First-principles data

Q: What does PET-OMat-S (machine-learned potential) give for ZnCu2SiS3Te (Cm)?
A: The K_0 is 68 GPa.